At the MACE-MPA-0 (machine-learned potential) level, Pb3HfZr2O9 in Cmmm shows a frequency of the lowest Γ-point optical mode (negative values denote imaginary frequencies) of -119.1 1/cm. At the DFT (PBE) level, Hf10CrSb5 in I422 shows a largest on-site spin moment of 0.280 μ_B.